First-principles data

TaNb3C2N2 (I4/mmm), -1.5% biaxial strain in the (001) plane, other dimensions held / GGA-PBEsol / electronic density of states near the Fermi level (within about 0.2 eV): 0.388 states/eV per atom / energy difference ΔE with respect to the unstrained lattice: 13.81 meV atom⁻¹ / mean in-plane stress σ<sub>∥</sub> (positive = tensile): -14.33 GPa
Ca3 Cl2 Cu2 O4 (I4/mmm, #139), ε<sub>biax</sub> = +1% in the (001) plane, all other strains zero / GGA-PBEsol / energy difference ΔE with respect to the unstrained lattice: 2.774 meV atom⁻¹ / mean in-plane stress σ<sub>∥</sub> (positive = tensile): 3.080 GPa
Ir2RhNiAl4 (P4mm), +0.75% biaxial strain in the (001) plane / GGA-PBE / (001) out-of-plane strain: -1.159 %
O6 Pb2 Sn1 Ti1 (Amm2, #38) / PW91 / electron effective mass m*: 0.37 m0